DFT results

We ran DFT-LDA on the point defect S_O (site 2 of 5) in Bi1 La2 O5 (C2, no. 5) (1 of 20 replaced) and found that its calculated electronic gap between occupied and empty levels is 0.451 eV.
We ran TASK on the point defect Sn_Ga (next to 4 N) in Al1 Ga2 N2 P1 (P3m1, no. 156) (1 of 8 replaced) and found that its D(E) averaged from about 0.4 eV below to about 0.4 eV above EF is 0.097 states/eV per atom.
When Mn3Cr2Fe3Co3Si5 (R3m) is calculated with DFT (r2SCAN) (remark: doubtful), the volume per atom is 11.1 Å³ per atom.
We ran hybrid DFT (HSE06) on Cr8 N1 (P4₂/mnm, no. 136) and found that its calculated Eg is 0.00 eV.
We ran r2SCAN+SOC on the Au2 Ga2 La1 Zn1 (101̄0) surface (P3̄m1, no. 164) (11.4 Å thick layer) and found that its E_surf is 1.19 J m⁻².
We ran hybrid DFT (HSE06) on the Au1 Pt2 Zn7 (112̄0) surface (P3m1, no. 156) (6.4 Å thick layer) and found that its WF is 4.42 eV.
We ran hybrid DFT (HSE06) on the point defect Zr_Y in Ir4 Mn1 Si3 Y2 (P4̄m2, no. 115) (1 of 8 replaced) (remark: not the ground state; doubtful: the cells may differ in a second way, such as a distortion that only some of them made, so their differences needn't come from the stated change) and found that its D(E) averaged from about 0.4 eV below to about 0.4 eV above EF is 0.314 states/eV per atom, its degree of spin polarisation around EF is 4.21 %, its total spin magnetic moment of the cell is 17.14 μ_B and its maximum spin magnetic moment on a single atom is 4.138 μ_B.
We ran hybrid DFT (HSE06) on the Hf3 N1 Si1 (110) surface (Cmcm, no. 63) (12.9 Å thick layer) and found that its D(E) averaged from about 0.2 eV below to about 0.2 eV above EF is 0.406 states/eV per atom.
When the point defect V_Sc× in Al1 Ga2 N4 Sc1 (P4̄m2, no. 115) (32-atom cell, chemical potentials of the pure elements) is calculated with PET-OMat-S (machine-learned potential), the formation energy is 8.68 eV.
We ran DFT (r2SCAN) on the point defect V_Au× (site 3 of 3) in Au3 Pd1 (Pmm2, no. 25) (supercell of 32 atoms, under palladium-rich conditions) and found that its formation energy is 0.81 eV.
We ran rVV10 on Zn substituting for Sb (next to 3 Se and 3 Te) in Sb2Se2Te (R3m) (1 in 14) and found that its lattice constant a is 4.184 Å, its lattice parameter c is 29.32 Å, its doped-site bond distance d_avg, averaged over the 6 nearest neighbours is 2.903 Å and its relative change in mean atomic volume is -1.421 %.
When a sheet of CoBr₂ (cobalt(II) bromide) (P3̄m1, no. 164) (2L) is calculated with LDA+U, the maximum spin magnetic moment on a single atom is 2.574 μ_B.
We ran DFT (PBEsol) on Al2 Mn1 V1 (F4̄3m, no. 216) and found that its VRH Poisson's ratio is 0.342, its speed of sound (longitudinal, polycrystalline) is 7.058 km s⁻¹, its polycrystalline transverse sound velocity is 3.457 km s⁻¹ and its ΘD (elastic) is 496.8 K.
We ran r2SCAN+rVV10 on the F6 Li1 Rb1 Ru1 (112̄0) surface (P312, no. 149) (10.6 Å thick layer) and found that its IP is 6.15 eV.
When the point defect Se_Sb (next to 4 Ga) in Al2 Ga3 P3 Sb2 (R3m, no. 160) (1 of 8 replaced) is calculated with DFT (r2SCAN), the energy of substitution is -0.23 eV.
When the (101̄0) surface of In₂Se (indium(I) selenide) (P3̄m1, no. 164) (10.5 Å thick layer) is calculated with hybrid DFT (HSE06) (remark: doubtful: it includes the strain energy of another functional's geometry), the E_surf is 0.17 J m⁻².
When a neutral Ge interstitial in Ba2Pt6SnGe (C2/m) (30-atom cell) is calculated with mBEEF, the D(E) averaged from about 0.4 eV below to about 0.4 eV above EF is 0.387 states/eV per atom.
When the point defect V_Bi× in Bi1 O3 Sc1 (R3̄, no. 148) (supercell of 30 atoms) is calculated with LAK, the maximum spin magnetic moment on a single atom is 0.109 μ_B.
When Bi2 O7 Si2 (C2/m, no. 12) is calculated with GW (G₀W₀@HSE06), the calculated Eg is 4.18 eV.
We ran AM05 on Au substituting for Mg (site 2 of 2) in Mg2Cd4SeTe5 (Pmm2) (1 in 4) (remark: doubtful: it includes the strain energy of another functional's geometry) and found that its energy of substitution is 2.29 eV.
When the Ba2 Ni1 Zn1 (112̄0) surface (R3m, no. 160) (8.7 Å thick layer) is calculated with hybrid DFT (HSE06), the D(E) averaged from about 0.2 eV below to about 0.2 eV above EF is 0.531 states/eV per atom.
We ran hybrid DFT (HSE06) on Ni3 P4 Pd1 Ti3 (Pm, no. 6) and found that its D(E) averaged from about 0.4 eV below to about 0.4 eV above EF is 0.222 states/eV per atom.
We ran DFT (PBEsol) on In3AlGa2As3Sb3 (P31m) and found that its calculated Eg is 0.00 eV.
When Ir substituting for Ru in Mg2RuH4 (Cmcm) (1 in 8) is calculated with DFT (PBEsol), the calculated largest gap near EF is 0.805 eV and the calculated electronic gap between occupied and empty levels is 0.000 eV.